First-principles data

[PBE] Zr2SnGeSi2N8 (Pm, monoclinic): m_e* = 0.60 m₀
[PBE+D3(BJ)] Al5P3As2 (Imm2, orthorhombic) (remark: doubtful): m_e* = 0.34 m₀
[r2SCAN+D3(BJ)] β-gallium(II) selenide (P6_3/mmc, hexagonal), two-dimensional (2D) nanosheet, 1 layer: m_e* = 0.17 m₀
[PBEsol] HfTiO4 (I-4m2) (remark: doubtful): m_e* = 0.75 m₀
[RPBE] Al4AsP3 (P-43m, cubic): m_e* = 0.31 m₀
[GLLB-SC] calcite-type cadmium carbonate: m_e* = 0.60 m₀
[r2SCAN] HfZrTi2O8 (P422, tetragonal): m_e* = 3.29 m₀
[r2SCAN+D3(BJ)-ATM] Sc4InN5 (I4/mmm, tetragonal): m_e* = 0.28 m₀